First-principles data

When the reaction Hf(MeCp)2Me(OMe) → Hf(MeCp)2(OMe)* + Me* (Hf(MeCp)2Me(OMe) = methoxo(methyl)bis(methylcyclopentadienyl)hafnium) at a full inhibitor layer of butanal (bound by butanal → C4H7O* + ½ H2; 4.0 per nm²) on clean (110) facet of W (1.48 nm² cell) is calculated with r²SCAN+rVV10 (remark: not checked against measurements), the reaction energy from the separated reactants to the adsorbed products is 1.20 eV.